| compound | space group | functional | Fermi-level density of states [per eV per atom] |
|---|---|---|---|
| Zr2PdAl6 | P-3m1, no. 164 | DFT (r2SCAN) | 0.23 |
| Pd3Bi2 | Ibam | DFT (r2SCAN) | 0.35 |
| Au2MnIn | Fm-3m, no. 225 | DFT (r2SCAN) | 0.36 |
| Mg2ZrRh3 | P4/mmm, no. 123 | DFT (r2SCAN) | 0.30 |